Calculations on inward diffusion of N at the Ir(111) surface (the most weakly bound atom of an adsorbed layer of 10.3 N atoms/nm² (6 per cell), with the others left on the surface, from its most stable site on the surface to that up to 2.15 Å deep) with RPBE on rescaled rev-vdW-DF2 geometries (remark: not checked against measurements; metastable, as a structure with two adatoms bonded lies lower) yield an overall activation energy (no ZPE) of 2.62 eV.

With PBEsol on HSE06 geometries, we obtain for a substitutional Mo impurity at the Hf site in m-HfO2 (charge -3, spin 1/2, about C1 symmetry, nucleus: O with 2 Hf at 1.99 to 2.08 Å and 1 Mo at 2.21 Å, 2.21 Å from the atom with the most spin) (remark: this charge is never the stable one) an a_iso(¹⁷O) of 1.65 MHz, an A_dip(¹⁷O) (A∥ = A_iso + 2A_dip) of -1.39 MHz, an e²qQ/h for ¹⁷O of -2.01 MHz and a local spin population from Voronoi analysis of 0.018 electrons.